Compound & Symmetry & System & Functional & Remark & Result \\
\hline
MnFe$_5$PtNi & Amm2 & - & GAM & - & magnetic moment per atom 2.44 μ_B/atom \\
C$_4$H$_6$N$_4$O$_3$S$_2$ & P-1 & ε$_{biax}$ = -0.5% in the (100) plane & r2SCAN+D4 & - & strain energy per atom 0.039 meV atom⁻¹; mean in-plane stress (negative in compression) -0.113 GPa \\
MnMoPtNi & Pmmm & - & MACE-MPA-0 (machine-learned potential) & - & compression modulus 204 GPa \\
MgAgZn$_2$Se$_4$ & P1 & - & HSE & doubtful: it includes the strain energy of another functional's geometry & energy difference ΔE with respect to the I-42m ordered configuration -10.74 meV atom⁻¹ \\
SnHgZn2Te2Se2 & P1 & - & GGA-PBEsol & - & ΔH$_f$ -0.31 eV per atom \\
Ag$_2$CuPO$_4$ & P1 & under uniaxial strain of +1.6% in the [001] direction & BLYP & - & computed minimum direct band gap 1.115 eV \\
C$_2$Cl$_3$N & Cmc2$_1$ & at 3 GPa & HSE06+D3 & - & computed minimum direct band gap 6.019 eV; hole conductivity effective mass (directional harmonic mean) 1.762 m₀ \\
HfCl$_4$ & P2/c & ε$_{biax}$ = -1% in the (001) plane & PET-MAD-S 1.6+D3(BJ) (machine-learned potential) & - & strain energy per atom 0.424 meV atom⁻¹; mean in-plane stress (negative in compression) -0.265 GPa \\